With HSE06-D3(BJ)//r²SCAN+rVV10, we obtain for the reaction [C4H10O3P]* + Mo(cht)(CO)3 → [C4H10O3P]Mo(cht)(CO)2* + CO (Mo(cht)(CO)3 = tricarbonyl(cycloheptatriene)molybdenum) at a full inhibitor layer of butylphosphonic acid (bound by BuPO3H2 + OH* → PC4H10O3* + H2O; 5.4 per nm²) on amorphous Al2O3 film surface with an areal OH density of 7.2/nm² (simulation cell cross-section 1.11 nm²) (remark: not checked against measurements; a higher saddle may lie on the way; from a constrained structure, not a true saddle; one patch of a glass that a learned potential made; the reference layer relaxed to a lower form; the slab has a lower form) a transition-state energy relative to the separated reactants of 2.26 eV and a transition-state energy relative to the adsorbed state of 2.98 eV. With rev-vdW-DF2//r²SCAN+rVV10, we obtain for the reaction Ru(tmm)(CO)3 → Ru(tmm)(CO)2* + CO (Ru(tmm)(CO)3 = tricarbonyl(trimethylenemethane)ruthenium) at a full inhibitor layer of HCOOH (bound by HCOOH + OH* → CHO2* + H2O; 4.1 per nm²) on amorphous SiO2 with 4.1 OH per nm² (1.45 nm² cell) (remark: not checked against measurements; an unconfirmed saddle; one patch of a glass that a learned potential made; the slab has a lower form) a transition-state energy relative to the separated reactants of 1.36 eV, a transition-state energy relative to the adsorbed state of 1.83 eV and an inhibitor-induced shift in transition-state energy (inhibited minus uninhibited surface, each at its best site) of 0.27 eV. With rev-vdW-DF2//r²SCAN+rVV10, we obtain for the reaction Ru(EtCp)(NC4H4) → C11H12NRu* + H* (by C-H scission; Ru(EtCp)(NC4H4) = (ethylcyclopentadienyl)(pyrrolyl)ruthenium) at a full inhibitor layer of aniline (bound by aniline → C6H6N* + ½ H2; 1.9 per nm²) on bare (0001) face of ruthenium (simulation cell cross-section 1.57 nm²) (remark: not checked against measurements; a spectator ligand has slipped on or left its metal; the inhibitors move aside, over an unknown barrier) a transition-state energy relative to the separated reactants of -0.82 eV, a transition-state energy relative to the adsorbed state of 0.71 eV and an inhibitor-induced shift in transition-state energy (inhibited minus uninhibited surface, each at its best site) of 2.25 eV. Calculations on the reaction [C5H4N]* + MoO2Cl2 → Cl* + [C5H4N]MoO2Cl* at a full inhibitor layer of pyridine (bound by pyridine → C5H4N* + ½ H2; 4.7 per nm²), less one molecule per cell, on bare (110) face of tungsten (simulation cell cross-section 1.48 nm²) with rev-vdW-DF2//r²SCAN+rVV10 (remark: not checked against measurements; from a constrained structure, not a true saddle) yield a transition-state energy relative to the separated reactants of -2.20 eV and a transition-state energy relative to the adsorbed state of 0.07 eV. Calculations on the reaction [C2F3O2]* + HfCp(NMe2)3 → NMe2* + [C2F3O2]Hf(C5H5)(NMe2)2 (HfCp(NMe2)3 = (cyclopentadienyl)tris(dimethylamido)hafnium) at a full inhibitor layer of CF3COOH (bound by CF3COOH + NH2* → C2O2F3* + NH3; 3.4 per nm²), less one molecule per cell, on amorphous Si3N4 with 4.3 NH2 and 4.3 NH per nm² (1.16 nm² cell) with rev-vdW-DF2//r²SCAN+rVV10 (remark: not checked against measurements; a higher saddle may lie on the way; an unconfirmed saddle; its edge-sharing tetrahedra may be unusually reactive; one patch of a glass that a learned potential made; the slab has a lower form) yield a transition-state energy relative to the separated reactants of 2.45 eV and a transition-state energy relative to the adsorbed state of 3.34 eV. Calculations on the reaction O-H* + HfCp2Me2 → O-Hf(C5H5)Me2* + CpH (HfCp2Me2 = bis(cyclopentadienyl)dimethylhafnium) at a full inhibitor layer of bis(dimethylamino)dimethylsilane (bound by SiMe2(NMe2)2 + H* → SiC4H12N* + C2H7N; 1.7 per nm²), less one molecule per cell, on amorphous HfO2 film surface with an areal OH density of 6.7/nm² (simulation cell cross-section 1.19 nm²) with r²SCAN+rVV10 (remark: not checked against measurements; from a constrained structure, not a true saddle; one patch of a glass that a learned potential made) yield a transition-state energy relative to the separated reactants of 0.72 eV, a transition-state energy relative to the adsorbed state of 1.90 eV and an inhibitor-induced shift in transition-state energy (inhibited minus uninhibited surface, each at its best site) of 0.75 eV.